Computed values

orthorhombic Ba2 Ca1 Ga1 (Cmcm, orthorhombic) by r²SCAN -> volume per atom 43.9 Å3/atom
tetragonal Lu1 Se4 Th1 (P4mm, tetragonal) by optB86b-vdW -> magnetization M 0.00 μB/atom
cubic Ca3 Pb1 (Pm-3m, cubic) by r²SCAN -> volumetric mass density 4.25 g/cm3, E_compound − E_competing phases 53 meV/atom, cohesive energy of the solid 2.75 eV per atom, density of states at the Fermi level 0.07 per eV per atom
tetragonal I1 Lu1 O1 (P4/nmm, tetragonal) by optB86b-vdW -> magnetization M 0.00 μB/atom
orthorhombic As2 Ge1 K2 (Ibam, orthorhombic) by r2SCAN+rVV10 -> min. optical phonon freq. (Γ point) 67 cm^-1, highest Γ-point phonon frequency including LO–TO splitting 276 cm^-1
tetragonal Cu2 Li3 P2 (P-4m2, tetragonal) by r²SCAN -> volumetric mass density 3.92 g/cm3, E_compound − E_competing phases 62 meV/atom, cohesive energy of the solid 3.27 eV per atom, density of states at the Fermi level 0.27 per eV per atom
tetragonal Bi1 Mg1 Sb1 Sr1 (P4/nmm, tetragonal) by HSE06 with spin-orbit coupling -> Eg (HSE06+SOC) 0.16 eV
monoclinic ordered Sr2AsBr0.5Cl0.5 (P2/m, monoclinic) by G0W0@r2SCAN (with r2SCAN's spin-orbit coupling added) -> theoretical spin-orbit-corrected G0W0 minimum direct gap 2.45 eV, theoretical Eg,dir − Eg (G0W0+SOC) 0.00 eV
Mg6CoGe2H7 (P-3m1) by r²SCAN -> theoretical Eg^dir 1.32 eV
cubic Ag1 Bi1 F6 Rb2 (Fm-3m, cubic) by r2SCAN+rVV10 -> volume per atom 19.4 Å3/atom
monoclinic Ga1 S1 (C2/m, monoclinic) by r2SCAN+D4 -> min. optical phonon freq. (Γ point) 120 cm^-1, highest Γ-point phonon frequency including LO–TO splitting 366 cm^-1
KN3 (C2/m) by r²SCAN -> theoretical Eg^dir 4.96 eV